vitreous Si2N2O, reaction Si-N + H2O → Si-OH + H-N of one molecule with one Si-N bond, at one 1.87 Å bond picked for a low product, with the attacked Si bonded to 1 O and 3 N, and the leaving N to 3 Si at angles of 89° and 153° to the bond, before the molecule comes by r2SCAN+rVV10 (remark: a learned potential made the glass) -> Bader charge of the attacked Si 3.10 e, Bader charge of the leaving N -2.27 e
SiO2 (amorphous, Si:OH = 6:1, model formula Si36O75H6), reaction Si-O + H2O → Si-OH + H-O of one molecule with one Si-O bond, at the TS for cleavage of one typical Si–O bond (length 1.62 Å, Si–O–Si angle 142°, Si center bound to 4 O, departing O to 2 Si) by r2SCAN+rVV10 (remark: the glass is a bond-switching model) -> Bader charge of the attacked Si 3.24 e, Bader charge of the leaving O -1.55 e, Bader charge of the molecule's O -1.38 e, Bader charge of the transferred H 0.64 e
amorphous SiO2, reaction Si-O + HF → Si-F + H-O of one molecule with one Si-O bond, at one 1.63 Å bond picked for a low transition state, with the attacked Si bonded to 4 O, and the leaving O to 2 Si at an angle of 125° to the bond, before the molecule comes by r2SCAN+rVV10 (remark: a learned potential made the glass) -> Bader charge of the attacked Si 3.25 e, Bader charge of the leaving O -1.62 e
Si44N62H26 supercell representing amorphous SiN:H with 20 at% H, reaction Si-H + H2S → Si-SH + H2 of one molecule with one Si-H bond, at one 1.48 Å bond picked for a low transition state, with the attacked Si bonded to 1 H and 3 N, and the leaving H to 1 Si, with the molecule beside it, before it reacts by r2SCAN+rVV10 (remark: the glass is a bond-switching model) -> Bader charge of the attacked Si 2.99 e, Bader charge of the leaving H -0.68 e, Bader charge of the molecule's S -0.09 e, Bader charge of the transferred H 0.01 e
silicon-rich hydrogenated amorphous silicon nitride (SiN:H) with 13% H (modelled as Si52N56H16), reaction Si-H + H2O → Si-OH + H2 of one molecule with one Si-H bond, at one 1.49 Å bond picked for a low transition state and for a low product, with the attacked Si bonded to 2 H and 2 N, and the leaving H to 1 Si, in the product by r2SCAN+rVV10 (remark: the glass is a bond-switching model) -> Bader charge of the attacked Si 3.05 e, Bader charge of the molecule's O -1.49 e
H12Si108 model of a-Si:H with 10% H, reaction Si-Si + HF → Si-F + H-Si of one molecule with one Si-Si bond, at one 2.49 Å bond picked for a low transition state, with the attacked Si bonded to 4 Si, and the leaving Si to 4 Si at angles of 82°, 111° and 132° to the bond, in the product by r2SCAN+rVV10 (remark: a learned potential made the glass) -> Bader charge of the attacked Si 0.69 e, Bader charge of the leaving Si 0.59 e, Bader charge of the molecule's F -0.90 e, Bader charge of the transferred H -0.64 e
fluorosilicate glass (SiOF) with 7% F (modelled as Si36F8O68), reaction Si-O + HF → Si-F + H-O of one molecule with one Si-O bond, at one 1.63 Å bond picked as typical, with the attacked Si bonded to 4 O, and the leaving O to 2 Si at an angle of 130° to the bond, before the molecule comes by r2SCAN+rVV10 (remark: the glass is a bond-switching model) -> Bader charge of the attacked Si 3.27 e, Bader charge of the leaving O -1.63 e
carbon-doped oxide (SiCOH) with two CH3 for every three Si (amorphous Si27C18O45H54 model), reaction Si-O + CH3OH → Si-OCH3 + H-O of one molecule with one Si-O bond, encounter complex before reaction at one typical 1.62 Å bond, first shell of attacked Si: 4 O, of departing O: 2 Si, angle at O 139° by r2SCAN+rVV10 (remark: the glass is a bond-switching model) -> Bader charge of the attacked Si 3.26 e, Bader charge of the leaving O -1.65 e, Bader charge of the molecule's O -1.18 e, Bader charge of the transferred H 0.62 e
amorphous Si4O5N2, reaction Si-O + H2O → Si-OH + H-O of one molecule with one Si-O bond, at one 1.62 Å bond picked as typical, with the attacked Si bonded to 3 O and 1 N, and the leaving O to 2 Si at an angle of 124° to the bond, in the product by r2SCAN+rVV10 (remark: a learned potential made the glass; the attacked bond doesn't fully break) -> Bader charge of the attacked Si 3.23 e, Bader charge of the leaving O -1.49 e, Bader charge of the molecule's O -1.42 e, Bader charge of the transferred H 0.66 e
vitreous Si3N4, reaction Si-N + H2 → Si-H + H-N of one molecule with one Si-N bond, at one 1.66 Å bond picked for a low transition state and for a low product, with the attacked Si bonded to 4 N, and the leaving N to 2 Si at an angle of 113° to the bond, before the molecule comes by r2SCAN+rVV10 (remark: a learned potential made the glass) -> Bader charge of the attacked Si 3.06 e, Bader charge of the leaving N -2.21 e
organosilicate glass (SiCOH) with CH3/Si = 1/3 (Si30C10O55H30 model), reaction Si-CH3 + H2O → Si-OH + CH4 of one molecule with one Si-CH3 bond, molecule in place before attack on Si with 3 O and 1 C ligands, at one bond of length 1.83 Å selected for a low TS, leaving C attached to 3 H and 1 Si at 109°, 111° and 113° relative to the bond by r2SCAN+rVV10 (remark: the glass is a bond-switching model) -> Bader charge of the attacked Si 3.15 e, Bader charge of the leaving C -0.79 e, Bader charge of the molecule's O -1.25 e, Bader charge of the transferred H 0.61 e
hydrogenated amorphous silicon carbide (SiC:H) with 42% H (modelled as Si40C44H60), reaction Si-H + HF → Si-F + H2 of one molecule with one Si-H bond, at one 1.48 Å bond picked as typical, with the attacked Si bonded to 1 H and 3 C, and the leaving H to 1 Si, in the product by r2SCAN+rVV10 (remark: the glass is a bond-switching model) -> Bader charge of the attacked Si 2.90 e, Bader charge of the molecule's F -0.88 e
amorphous SiCN:H dielectric whose H atomic fraction is 39% (represented by Si36N22C28H54), reaction Si-H + HBr → Si-Br + H2 of one molecule with one Si-H bond, at one 1.5 Å bond picked for a low transition state, with the attacked Si bonded to 1 H, 1 N and 2 C, and the leaving H to 1 Si, with the molecule beside it, before it reacts by r2SCAN+rVV10 (remark: the glass is a bond-switching model) -> Bader charge of the attacked Si 2.83 e, Bader charge of the leaving H -0.64 e, Bader charge of the molecule's Br -0.28 e, Bader charge of the transferred H 0.21 e
vitreous Zn2SiO4, reaction Si-O + H2O → Si-OH + H-O of one molecule with one Si-O bond, at one 1.65 Å bond picked as typical, with the attacked Si bonded to 4 O, and the leaving O to 1 Si and 2 Zn at angles of 117° and 134° to the bond, before the molecule comes by r2SCAN+rVV10 (remark: a learned potential made the glass) -> Bader charge of the attacked Si 3.22 e, Bader charge of the leaving O -1.47 e
amorphous SiOCN with 11% H (modelled as Si40O40N18C10H14), reaction Si-O + NH3 → Si-NH2 + H-O of one molecule with one Si-O bond, at one 1.64 Å bond picked as typical, with the attacked Si bonded to 4 O, and the leaving O to 2 Si at an angle of 114° to the bond, before the molecule comes by r2SCAN+rVV10 (remark: the glass is a bond-switching model) -> Bader charge of the attacked Si 3.25 e, Bader charge of the leaving O -1.63 e
CH2-bridged OSG (SiCOH) with CH2 at 25% of the bridging sites (modeled as Si32C16O48H32), reaction Si-O + HF → Si-F + H-O of one molecule with one Si-O bond, state: reactant complex, site: one bond picked for low ETS, r = 1.63 Å, attacked Si coordination: 3 O + 1 C, leaving O coordination: 2 Si at 138° to the bond by r2SCAN+rVV10 (remark: the glass is a bond-switching model) -> Bader charge of the attacked Si 3.13 e, Bader charge of the leaving O -1.63 e, Bader charge of the molecule's F -0.78 e, Bader charge of the transferred H 0.74 e
amorphous SiBCN containing 8 atomic percent hydrogen (modeled as Si28B24N54C8H10), reaction Si-N + H2 → Si-H + H-N of one molecule with one Si-N bond, at one 1.9 Å bond picked for a low product, with the attacked Si bonded to 3 N and 1 C, and the leaving N to 1 B and 2 Si at angles of 103° and 154° to the bond, in the product by r2SCAN+rVV10 (remark: the glass is a bond-switching model; other bonds change too) -> Bader charge of the attacked Si 2.87 e, Bader charge of the leaving N -2.00 e, Bader charge of the molecule's attacking H -0.66 e, Bader charge of the transferred H 0.45 e
vitreous MgSiO3, reaction Si-O + HF → Si-F + H-O of one molecule with one Si-O bond, at one 1.62 Å bond picked as typical, with the attacked Si bonded to 4 O, and the leaving O to 1 Si and 2 Mg at angles of 98° and 130° to the bond, before the molecule comes by r2SCAN+rVV10 (remark: a learned potential made the glass) -> Bader charge of the attacked Si 3.22 e, Bader charge of the leaving O -1.63 e
hydrogenated amorphous silicon carbonitride (SiCN:H) with 21% H (modelled as Si46N32C26H28), reaction Si-C + H2O → Si-OH + H-C of one molecule with one Si-C bond, at one 1.92 Å bond picked for a low transition state, with the attacked Si bonded to 1 H, 1 N and 2 C, and the leaving C to 1 H and 3 Si at angles of 97°, 112° and 133° to the bond, before the molecule comes by r2SCAN+rVV10 (remark: the glass is a bond-switching model) -> Bader charge of the attacked Si 2.80 e, Bader charge of the leaving C -2.11 e